Simulation summary

Calculations on FeHg2O6W [P-1, triclinic] with r²SCAN+U yield a cell volume per atom of 19.7 Å³/atom.
With r²SCAN+rVV10, we obtain for CuKS4Sc2 [Cmcm, orthorhombic] a cell volume per atom of 19.9 Å³/atom.